Calculations on triclinic LiCuInAlTe₂S₂ in P1 with PBEsol yield a cell volume per atom of 24.2 Å^3/atom.
With HSE06, we obtain for TaCo2Sb2 in P-3m1 (remark: without LO-TO splitting) a highest optical phonon frequency at Γ of 263 cm-1.
With HSE06, we obtain for orthorhombic CrNi₂ in Cmcm (fixed WNi₂ cell) an electronic density of states near the Fermi level (within about 0.2 eV) of 0.536 states/eV per atom.
Calculations on BaSrAu4 in Immm with HSE06 (remark: without LO-TO splitting) yield a highest optical phonon frequency at Γ of 116 cm-1.